DFT results

| Formula | Space group | Method | Total magnetic moment per atom [μB/atom] |
|---|---|---|---|
| Y2ThSe4 | Cmmm, no. 65 | r2SCAN+rVV10 | 0.00 |
| Mg2AlSi3 | P4/mmm, no. 123 | r2SCAN meta-GGA | 0.00 |
| WCoP | Pnma, no. 62 | r2SCAN meta-GGA | 0.00 |
| Pd2BeZn | P4/mmm, no. 123 | DFT (PBEsol) | 0.00 |
| RbNa(BH4)2 | R-3m, no. 166 | r2SCAN+rVV10 | 0.00 |
| isokite (CaMg(PO4)F) | - | r2SCAN meta-GGA | 0.00 |
| Fr2YAcS4 | R-3m, no. 166 | r2SCAN meta-GGA | 0.00 |
| Sr2CdCl4F2 | P-4m2, no. 115 | r2SCAN+D3 | 0.00 |
| Ca3GaAs3 | Pnma | r2SCAN meta-GGA | 0.00 |
| LaTeCl | Pnma | r2SCAN+rVV10 | 0.00 |
| HgZnPO4 | P-1, no. 2 | r2SCAN meta-GGA | 0.00 |
| AgMgCl3 | R-3, no. 148 | vdW-DF3-opt2 | 0.00 |